Simulation summary

| formula | symmetry | method | remark | ΔH_f [eV/atom] |
|---|---|---|---|---|
| NbNiGe | No. 129 | PBEsol | - | -0.52 |
| AgAlSiTe2Se2 | No. 5 | PBEsol | - | -0.34 |
| HfTi2SiC4 | No. 156 | SevenNet-0 (machine-learned potential) | doubtful: it relaxed to a cell whose proportions differ from the given one's by over 8% | -0.25 |
| NbSiSb | No. 129 | PET-MAD-S 1.6 (machine-learned potential) | - | -0.45 |
| Mg2Zn3Se5 | No. 139 | MACE-MPA-0 (machine-learned potential) | - | -0.75 |
| Ga5Al3N7P | No. 156 | mBEEF | doubtful: it includes the strain energy of another functional's geometry | -0.78 |
| Sn3TeSe8 | No. 166 | r²SCAN+D3(BJ)-ATM | - | -0.32 |
| SrAsPN4 | No. 9 | r2SCAN | - | -0.55 |
| CoPtGe | No. 216 | optB86b-vdW | - | -0.18 |
| KZrO3 | No. 12 | LDA | - | -2.96 |
| KInO2 | P63/mmc | r²SCAN+D3(BJ)-ATM | - | -1.87 |
| Sn3Si11 | No. 160 | WC | doubtful: it includes the strain energy of another functional's geometry | 0.12 |
| Cu6In2N | Fm-3m | PET-OMat-S (machine-learned potential) | - | 0.19 |
| YCoIn2 | No. 63 | MACE-MPA-0 (machine-learned potential) | - | -0.31 |
| Ca3Cd2As4 | C2/m | PBEsol | - | -0.80 |
| Zr3NiPdCuAl3 | P-6 | vdW-DF-C09 | - | -0.62 |